DFT results

Within HSE06, a film with its surfaces parallel to the (010) planes of ScSr2SbO6 (thickness ≈ 11 Å) is found to have a VBM depth below vacuum of 7.02 eV.

Within PBEsol, rhombohedral Nb2TaHfC4 (R3m) (remark: without LO-TO splitting) is found to have a highest phonon wavenumber at q = 0 (without LO–TO splitting) of 691 1/cm.

Within optPBE-vdW, the (10-10) surface of UOs2 (P63/mmc) (4.7 Å film) is found to have an average DOS within approximately ±0.2 eV of the Fermi level of 2.130 states/eV per atom.

A neutral tin vacancy (V_Sn) in orthorhombic SnGe5Si2 (Pmm2) (32 atoms/cell) was studied in TASK, where its computed occupied-unoccupied gap equals 0.000 eV.